Calculated properties

MS-B86bl predicts that Sb$_2$SnTeSe$_4$ in P1, No. 1 (remark: doubtful: it includes the strain energy of another functional's geometry) has a ΔH$_{mix}$ relative to Sb$_2$SnSe$_5$ (P1) and Sb$_2$SnTe$_5$ (P1) of 11.85 meV/atom.